CdTiO3 [Pmc2_1, no. 26], vanadium substituting for Ti, 1 in 8 by PBEsol -> total magnetic moment per cell 1 μB, maximum site-projected spin moment 0.690 μB
KLaSiSe4 [P2_1, no. 4], Bi substituting for Si, 1 in 4 by r²SCAN+rVV10 -> total magnetic moment per cell 1 μB, maximum site-projected spin moment 0.248 μB
Ba2SrSeO6 [Fm-3m, no. 225], As substituting for O, 1 in 24 by r²SCAN+D3(BJ) -> total magnetic moment per cell 1 μB, maximum site-projected spin moment 0.317 μB
B6P2AsSb3 [P3m1], neutral Sb vacancy (site 2 of 3), 48-atom cell by SOGGA -> total magnetic moment per cell 1 μB, maximum site-projected spin moment 0.262 μB
Hf3ZrS7Se [Pm, no. 6], neutral S vacancy (site 4 of 7), 24-atom cell by rVV10 (remark: doubtful) -> total magnetic moment per cell 0.377 μB, maximum site-projected spin moment 0.037 μB
LiNbO2 [P63/mmc], Fe substituting for Nb, 1 in 8 by r2SCAN -> total magnetic moment per cell 3 μB, maximum site-projected spin moment 3.278 μB
4Hc-TaSe2, Cr substituting for Ta (site 1 of 2), 1 in 12 by HISS (remark: doubtful: the cells may be in different spin or electronic states, so their differences needn't come from the stated change) -> total magnetic moment per cell 4.826 μB
Na3MoCl6 [P-31c, no. 163], Nb substituting for Mo, 1 in 4 by r2SCAN -> total magnetic moment per cell 11 μB, maximum site-projected spin moment 2.293 μB
wurtzite MgSe [P6_3mc, no. 186], Si substituting for Se, 1 in 36 by PBEsol -> total magnetic moment per cell 2 μB, maximum site-projected spin moment 0.720 μB
GaS [R-3m, no. 166], vanadium substituting for S, 7.14% V by r²SCAN+D3(BJ)-ATM -> total magnetic moment per cell 5 μB, maximum site-projected spin moment 3.233 μB
NaMgCuF6 [P312, no. 149], neutral F vacancy, 27-atom cell by PBEsol -> total magnetic moment per cell 5 μB, maximum site-projected spin moment 1.087 μB
KGeH3 [P2_1/m, no. 11], Sb substituting for Ge, 1 in 6 by PBEsol (remark: doubtful: two programs disagree under PBEsol) -> total magnetic moment per cell 0.272 μB